Crystal & Symmetry & Case & Theory & Remark & A$_{iso}$(¹⁹³Ir) [MHz] \\
\hline
alpha-Al$_{2}$O$_{3}$ & - & Ir dopant on an Al site (Ir$_{\mathrm{Al}}$), charge -1, spin 1/2, about C1 symmetry, nucleus: Ir with 6 O at 2.04 to 2.27 Å, part of the defect and with the most spin & DD-PBE0 on HSE06 geometries & transition-metal guests' couplings missed their lab check; much of the isotropic part may be the PAW potential's error; the PAW potential made test molecules' isotropic parts too large; the orbital term is left out, and may be large; the isotropic part lacks core polarization & -30.7 \\
β-Ga$_{2}$O$_{3}$ & C2/m & Ir dopant on a Ga site (Ir$_{\mathrm{Ga}}$), charge +1, spin 1/2, on the Ga site with 6 O at a mean 2.00 Å, about Cs symmetry, nucleus: Ir with 6 O at 1.95 to 2.04 Å, part of the defect and with the most spin & PBEsol on HSE06 geometries & transition-metal guests' couplings missed their lab check; much of the isotropic part may be the PAW potential's error; the PAW potential made test molecules' isotropic parts too large; the orbital term is left out, and may be large; the isotropic part lacks core polarization & -39.3 \\